{"formula": "tetragonal TiCa2SiO6", "sg": "P4/mmm, no. 123", "case": "-2.25% [001] uniaxial strain", "xc": "rigid-ion Morse (force field)", "energy relative to the unstrained cell [meV/atom]": 3.353, "uniaxial stress, positive in tension [GPa]": -4.649}
{"formula": "orthorhombic WVTi2Si8", "sg": "C222, no. 21", "case": "-2% equibiaxial strain in (001)", "xc": "r²SCAN", "remark": "doubtful", "energy relative to the unstrained cell [meV/atom]": 15.32}
{"formula": "rhombohedral HfSrCO", "sg": "R3m, no. 160", "case": "-1.6% equibiaxial strain in (0001)", "xc": "GGA-PBEsol", "energy relative to the unstrained cell [meV/atom]": 7.482, "mean in-plane stress, positive in tension [GPa]": -5.211}
{"formula": "monoclinic Ga3AlIn4P6As2", "sg": "Pm, no. 6", "case": "-2.4% equibiaxial strain in (001), other strain components zero", "xc": "GGA-PBE", "energy relative to the unstrained cell [meV/atom]": 14.40, "mean in-plane stress, positive in tension [GPa]": -4.089}
{"formula": "SnO", "case": "free-standing 2D crystal, in-plane uniaxial ε = +0.75%, ⊥ shortest lattice translation", "xc": "GGA-PBE", "energy relative to the unstrained cell [meV/atom]": -0.005, "uniaxial stress, positive in tension [N/m]": -0.015}
{"formula": "monoclinic Ti3ZrSi4", "sg": "Pm, no. 6", "case": "+0.5% equibiaxial strain in (001)", "xc": "PET-MAD-S 1.6 (machine-learned potential)", "energy relative to the unstrained cell [meV/atom]": 0.660, "mean in-plane stress, positive in tension [GPa]": 1.352}
{"formula": "monoclinic Ta3Hf3BC5", "sg": "Cm, no. 8", "case": "+1.6% equibiaxial strain in (001)", "xc": "PET-OMat-S (machine-learned potential)", "energy relative to the unstrained cell [meV/atom]": 10.21, "mean in-plane stress, positive in tension [GPa]": 8.392}
{"formula": "orthorhombic NiIrGe2", "sg": "Pmn21, no. 31", "case": "+1% equibiaxial strain in (001)", "xc": "GGA-PBEsol", "energy relative to the unstrained cell [meV/atom]": 2.375, "mean in-plane stress, positive in tension [GPa]": 2.709}
{"formula": "tetragonal SnGe", "sg": "I-4m2, no. 119", "case": "+1.6% equibiaxial strain in (001)", "xc": "PET-MAD-S 1.6 (machine-learned potential)", "energy relative to the unstrained cell [meV/atom]": 3.336, "mean in-plane stress, positive in tension [GPa]": 1.147}
{"formula": "cubic AgAuMg2", "sg": "Fm-3m, no. 225", "case": "-1.5% equibiaxial strain in (111)", "xc": "EAM (force field)", "energy relative to the unstrained cell [meV/atom]": 5.123, "mean in-plane stress, positive in tension [GPa]": -2.887}
{"formula": "SnGeSi4", "sg": "P-1", "case": "-1.5% uniaxial strain along [010], other dimensions held", "xc": "MACE-MPA-0 (machine-learned potential)", "energy relative to the unstrained cell [meV/atom]": 2.191, "uniaxial stress, positive in tension [GPa]": -2.041}
{"formula": "rhombohedral SiGe", "sg": "R-3m, no. 166", "case": "+2% [11-20] uniaxial strain", "xc": "GGA-PBEsol", "energy relative to the unstrained cell [meV/atom]": 3.663, "uniaxial stress, positive in tension [GPa]": 2.706}
{"formula": "orthorhombic SnTiBa2O6", "sg": "Pmm2, no. 25", "case": "+0.8% [001] uniaxial strain", "xc": "GGA-PBE", "energy relative to the unstrained cell [meV/atom]": 0.333, "uniaxial stress, positive in tension [GPa]": 1.075}
{"formula": "orthorhombic AlGaInP3", "sg": "Imm2, no. 44", "case": "-1% equibiaxial strain in (001)", "xc": "GGA-PBE", "energy relative to the unstrained cell [meV/atom]": 1.661, "mean in-plane stress, positive in tension [GPa]": -1.163}
{"formula": "monoclinic GeSi2O6", "sg": "C2, no. 5", "case": "+1.6% [001] uniaxial strain", "xc": "GGA-PBEsol", "energy relative to the unstrained cell [meV/atom]": 0.842, "uniaxial stress, positive in tension [GPa]": 1.448}
{"formula": "HgZnSeTe", "sg": "P2", "case": "-1.5% biaxial strain in the (001) plane", "xc": "MACE-MPA-0 (machine-learned potential)", "energy relative to the unstrained cell [meV/atom]": 1.923, "mean in-plane stress, positive in tension [GPa]": -0.773}
{"formula": "Sn4S5Se3", "case": "free-standing 2D crystal, biaxially strained in plane by +4.8%", "xc": "PET-OMAD-S (machine-learned potential)", "energy relative to the unstrained cell [meV/atom]": 42.05, "mean in-plane stress, positive in tension [N/m]": 3.182}
{"formula": "trigonal ZnCdSSe", "sg": "P3m1, no. 156", "case": "uniaxial strain ∥ [0001]: -3.6%, transverse dimensions constant", "xc": "Stillinger-Weber (force field)", "energy relative to the unstrained cell [meV/atom]": 12.27, "uniaxial stress, positive in tension [GPa]": -4.714}
{"formula": "orthorhombic PdRuGe2", "sg": "Pmn21, no. 31", "case": "-1.5% equibiaxial strain in (100)", "xc": "GGA-PBE", "energy relative to the unstrained cell [meV/atom]": 6.245, "mean in-plane stress, positive in tension [GPa]": -4.232}
{"formula": "orthorhombic ZnMgGeO4", "sg": "I212121, no. 24", "case": "+2.4% [010] uniaxial strain", "xc": "GGA-PBE", "energy relative to the unstrained cell [meV/atom]": 1.138, "uniaxial stress, positive in tension [GPa]": 1.335}
{"formula": "trigonal ZnHgS2", "sg": "P3m1, no. 156", "case": "-1% [11-20] uniaxial strain", "xc": "PET-OMat-S+D3(BJ) (machine-learned potential)", "energy relative to the unstrained cell [meV/atom]": 0.348, "uniaxial stress, positive in tension [GPa]": -0.523}
{"formula": "orthorhombic WTiO5", "sg": "Amm2, no. 38", "case": "+2.4% equibiaxial strain in (010), other strain components zero", "xc": "r²SCAN", "energy relative to the unstrained cell [meV/atom]": 23.99, "mean in-plane stress, positive in tension [GPa]": 11.64}
{"formula": "tetragonal NbRuSr2O6", "sg": "P4/mmm, no. 123", "case": "+1% [110] uniaxial strain", "xc": "MACE-MPA-0 (machine-learned potential)", "energy relative to the unstrained cell [meV/atom]": 0.710, "uniaxial stress, positive in tension [GPa]": 1.700}
{"formula": "orthorhombic Ca2K3SbO6", "sg": "Fddd, no. 70", "case": "-1.2% [010] uniaxial strain", "xc": "MACE-MPA-0+D3(BJ) (machine-learned potential)", "energy relative to the unstrained cell [meV/atom]": 0.863, "uniaxial stress, positive in tension [GPa]": -1.565}